Formula; Case; Method; Remark; Infrared intensity (per cell, field normal to the surface) [km/mol]
alpha-cristobalite SiO2 (101) surface carrying 4.9 × 10¹⁴ single silanols/cm²; band of the O-H stretch of weakly hydrogen-bonded OH bonded to Si (4 modes per cell) at the reacting site before the step O-MoOCl3* + NH3 → O-MoOCl2(NH2)* + HCl (earlier: MoOCl4 binds at O-H and loses Cl as HCl), lateral cell size 1.6 nm²; DFT (PBEsol); not checked against measurements; 150